Simulation summary

## amorphous InGaZnO₄ generated with a cooling rate of 270 K/ps, Zn atom (neighbours O at 1.96, 2.00 and 2.06 Å; H at 1.59 Å; nearest metal In at 3.05 Å; 1.59 Å from the defect) at an O vacancy holding two H (charge 0; as two H on metals; the missing O was bonded to 2 In and 2 Zn; nearest metals Zn at 1.8 Å, Zn at 2.0 Å, In at 2.2 Å, Ga at 3.4 Å and Ga at 3.5 Å)
r2SCAN ΔSCF results
remark: not checked against measurements; a learned potential made the glass; includes a lasting rearrangement of the glass
core-level Zn 2p binding-energy shift (relative to its element's mean in the defect-free film): 0.09 eV

## amorphous indium zinc oxide with an atomic In:Zn ratio of 1:5, Zn atom (with a share of the trapped electrons; neighbours O at 2.00, 2.00 and 2.04 Å; nearest metal Zn at 2.56 Å; 1.87 Å from the defect) at an O vacancy (charge 0; the missing O was bonded to 4 Zn; nearest metals Zn at 1.7 Å, Zn at 1.9 Å, Zn at 2.1 Å, Zn at 2.8 Å and Zn at 2.9 Å)
LAK ΔSCF on r2SCAN geometries results
remark: not checked against measurements; a learned potential made the glass; it may ionize in a larger cell
core-level Zn 2p binding-energy shift (relative to its element's mean in the defect-free film): -0.52 eV

## amorphous indium gallium zinc oxide with an atomic ratio of In:Ga:Zn = 5:1:3, random atom, pristine structure
HSE06 ΔSCF on r2SCAN geometries results
remark: not checked against measurements; a learned potential made the glass
core-level Zn 2p binding-energy shift (relative to its element's mean in the defect-free film, mean over 8 sites): -0.07 eV
core-level Zn 2p binding-energy shift (relative to its element's mean in the defect-free film, lowest of 8 sites): -0.42 eV
core-level Zn 2p binding-energy shift (relative to its element's mean in the defect-free film, highest of 8 sites): 0.58 eV
scatter (1σ) of the core-level Zn 2p binding-energy shift (over 8 sites): 0.31 eV

## amorphous Ga-Zn oxide (Ga:Zn = 1:5), nearest metal to an H on metal at an O vacancy holding one H (charge +1)
LAK ΔSCF on r2SCAN geometries results
remark: not checked against measurements; a learned potential made the glass; without the cell's charged background, about 0.2 eV higher per unit of positive charge; some sites include a lasting rearrangement of the glass
core-level Zn 2p binding-energy shift (relative to its element's mean in the defect-free film, mean over 4 sites where that is Zn): 0.33 eV
core-level Zn 2p binding-energy shift (relative to its element's mean in the defect-free film, lowest of 4 sites where that is Zn): 0.02 eV
core-level Zn 2p binding-energy shift (relative to its element's mean in the defect-free film, highest of 4 sites where that is Zn): 0.67 eV

## amorphous indium gallium zinc oxide with an atomic ratio of In:Ga:Zn = 2:1:1, Zn atom (neighbours O at 1.84, 1.87 and 1.98 Å; nearest metal Zn at 2.87 Å; 2.41 Å from the defect) at an O vacancy (charge +2; the missing O was bonded to 2 In, 1 Ga and 1 Zn; nearest metals In at 2.1 Å, Zn at 2.4 Å, Ga at 2.4 Å, In at 2.7 Å and In at 3.5 Å)
HSE06 ΔSCF on r2SCAN geometries results
remark: not checked against measurements; a learned potential made the glass; the structure isn't a minimum in HSE06; without the cell's charged background, about 0.2 eV higher per unit of positive charge
core-level Zn 2p binding-energy shift (relative to its element's mean in the defect-free film): 0.61 eV

## amorphous indium gallium zinc oxide with an atomic ratio of In:Ga:Zn = 2:1:3, Zn atom (neighbours O at 1.88 and 1.96 Å; H at 1.59 Å; nearest metal Zn at 2.66 Å; 1.59 Å from the defect) at an O vacancy holding two H (charge +2; as one H on metal and a hydroxyl; the missing O was bonded to 1 In and 2 Zn; nearest metals Zn at 1.9 Å, In at 2.2 Å, Zn at 2.4 Å, In at 3.1 Å and Zn at 3.6 Å)
r2SCAN ΔSCF results
remark: not checked against measurements; a learned potential made the glass; without the cell's charged background, about 0.2 eV higher per unit of positive charge
core-level Zn 2p binding-energy shift (relative to its element's mean in the defect-free film): 1.22 eV

## amorphous indium gallium zinc oxide with an atomic ratio of In:Ga:Zn = 3:1:2, Zn atom (neighbours O at 1.90, 1.91 and 2.04 Å; H at 1.68 Å; nearest metal Zn at 2.92 Å; 1.68 Å from the defect) at an O vacancy holding one H (charge -1; as H on metal; the missing O was bonded to 3 In and 1 Zn; nearest metals Zn at 1.7 Å, In at 2.1 Å, In at 2.4 Å, In at 2.5 Å and In at 3.5 Å)
LAK ΔSCF on r2SCAN geometries results
remark: not checked against measurements; a learned potential made the glass; it may ionize in a larger cell; metals trap two of the electrons, and in HSE06 such forms are almost never as stable as charge +1; without the cell's charged background, about 0.2 eV higher per unit of positive charge
core-level Zn 2p binding-energy shift (relative to its element's mean in the defect-free film): 0.20 eV

## amorphous gallium zinc oxide with an atomic Ga:Zn ratio of 1:1, Zn atom (neighbours O at 1.89, 1.95, 1.95 and 2.11 Å; nearest metal Zn at 2.81 Å; 2.24 Å from the defect) at an O vacancy (charge +2; the missing O was bonded to 1 Ga and 3 Zn; nearest metals Ga at 2.1 Å, Zn at 2.2 Å, Zn at 2.2 Å, Zn at 2.2 Å and Ga at 3.0 Å)
HSE06 ΔSCF on r2SCAN geometries results
remark: not checked against measurements; a learned potential made the glass; includes a lasting rearrangement of the glass; without the cell's charged background, about 0.2 eV higher per unit of positive charge
core-level Zn 2p binding-energy shift (relative to its element's mean in the defect-free film): 0.11 eV

## amorphous indium gallium zinc oxide with an atomic ratio of In:Ga:Zn = 3:1:1, Zn atom (neighbours O at 1.89, 1.91 and 1.97 Å; nearest metal In at 2.92 Å; 2.59 Å from the defect) at an O vacancy (charge +2; the missing O was bonded to 1 In and 3 Zn; nearest metals Zn at 2.2 Å, Zn at 2.6 Å, In at 2.7 Å, Zn at 2.7 Å and Zn at 3.3 Å)
LAK ΔSCF on r2SCAN geometries results
remark: not checked against measurements; a learned potential made the glass; without the cell's charged background, about 0.2 eV higher per unit of positive charge
core-level Zn 2p binding-energy shift (relative to its element's mean in the defect-free film): 0.97 eV

## amorphous indium zinc oxide with an atomic In:Zn ratio of 1:3, Zn atom (neighbours O at 1.95, 1.97 and 2.07 Å; H at 1.71 Å; nearest metal Zn at 2.94 Å; 1.71 Å from the defect) at an O vacancy holding two H (charge 0; as two H on metals; the missing O was bonded to 3 In and 1 Zn; nearest metals In at 2.1 Å, Zn at 2.1 Å, In at 2.2 Å, In at 2.6 Å and Zn at 2.9 Å)
r2SCAN ΔSCF results
remark: not checked against measurements; a learned potential made the glass
core-level Zn 2p binding-energy shift (relative to its element's mean in the defect-free film): 0.12 eV

## non-crystalline Al₂O₃ layer over a non-crystalline InGaZnO₄ underlayer, Zn atom (bonded to 4 O at 1.92 to 2.06 Å; 6.7 Å into the amorphous InGaZnO4 from the interface) in a stack
PBEsol ΔSCF on HSE06 geometries results
remark: atoms' shifts narrowly missed their lab check; one small model of the interface
core-level Zn 2p binding-energy shift (relative to the mean line inside the amorphous InGaZnO4): -0.01 eV
initial-state part of the Zn 2p shift (relative to the mean line inside the amorphous InGaZnO4): -0.03 eV
final-state (screening) part of the Zn 2p shift (relative to the mean line inside the amorphous InGaZnO4): 0.02 eV

## amorphous indium gallium zinc oxide with an atomic ratio of In:Ga:Zn = 4:2:3, Zn atom (neighbours O at 1.99, 2.00 and 2.02 Å; H at 1.57 Å; nearest metal In at 3.06 Å; 1.57 Å from the defect) at interstitial H (charge -1; as H on metal; nearest metals Zn at 1.6 Å, In at 2.1 Å, In at 2.9 Å, In at 3.0 Å and In at 3.1 Å)
LAK ΔSCF on r2SCAN geometries results
remark: not checked against measurements; a learned potential made the glass; usually not the lowest form at this charge; without the cell's charged background, about 0.2 eV higher per unit of positive charge
core-level Zn 2p binding-energy shift (relative to its element's mean in the defect-free film): 0.10 eV